First-principles data

At the PET-OMat-S+D3(BJ) (machine-learned potential) level, In₆Se₃TeS₂ (space group Cm) shows a volume of 29.4 Å³ per atom. According to PBEsol, C14 Be₂V has a volume of 9.5 Å³ per atom.